Computed values

Compound & System & Method & Remark & log10 of the pre-exponential factor for the reaction from the adsorbed state in s⁻¹ at 250 °C & log10 of the surface reaction rate constant relative to the adsorbed state, k in s⁻¹, T = 250 °C \\
\hline
clean TiN(100) & reaction [C6H6N]* + Ru(chd)(CO)3 → [C6H6N]Ru(chd)(CO)2* + CO (Ru(chd)(CO)3 = tricarbonyl(1,3-cyclohexadiene)ruthenium) at a full inhibitor layer of aniline (bound by aniline → C6H6N* + ½ H2; 4.5 per nm²), 1.78 nm² slab cell, gas phase at 10 Pa & transition-state theory on r²SCAN+rVV10 & not checked against measurements; from a constrained structure, not a true saddle; with estimated vibrations & 11.3 & -34.1 \\